First-principles data

Cd2Mg6S5Se3 (P3m1), (0001)-plane biaxial strain: +3%, cell clamped out of plane / PBE+D3(BJ) / electron effective mass m* 0.20 m_0
AuHgPb8 (C222), ε_biax = -3% in the (010) plane / PBE / mean in-plane stress (negative in compression) -1.483 GPa
Cd3F2Br4 (I4/mmm), ε_biax = +2.4% in the (001) plane / r2SCAN / E(ε) − E(0) 6.591 meV per atom / mean in-plane stress (negative in compression) 1.366 GPa
ZrSi3C4 (P3m1) / r2SCAN+rVV10 / calculated smallest direct gap 1.437 eV
Bi2Sb2Se3Te3 (Cm), ε_biax = +3% in the (001) plane / PBE+D3(BJ) / volume per atom 30.8 Å³/atom
Ge2SSe (R-3m) / PBE / Hill-averaged shear modulus G_H 46.71 GPa / Young's modulus (Voigt–Reuss–Hill average) 111.7 GPa / elastic stiffness constant C11 119.5 GPa / elastic stiffness constant C12 25.19 GPa / elastic stiffness constant C13 38.75 GPa / elastic stiffness constant C33 104.8 GPa
TiTaN2 (P-6m2), at 4 gigapascals / r2SCAN / near-Fermi-level density of states (DOS, window half-width ≈ 0.2 eV) 0.430 states/eV per atom / mean Fermi speed 3.858 10⁵ m/s
LuTlNi6O8 (Pm-3) / PBE+U / ΔH_f -1.21 eV atom⁻¹
YAlAs2 (P4/mmm) / PBEsol / lowest optical-branch frequency at the BZ center (negative for an imaginary mode) -69.04 1/cm
InScO3 (P63/mmc) / PBE / volume per atom 13.2 Å³/atom
half-Heusler MnCoTe / SevenNet-l3i5 (machine-learned potential) / ΔH_f -0.14 eV atom⁻¹
HfWN2 (P-3m1) / SevenNet-l3i5 (machine-learned potential) / Hill-averaged shear modulus G_H 98.05 GPa / Young's modulus (Voigt–Reuss–Hill average) 267.2 GPa / elastic stiffness constant C11 443.1 GPa / elastic stiffness constant C12 257.8 GPa / elastic stiffness constant C13 226.8 GPa / elastic stiffness constant C33 633.3 GPa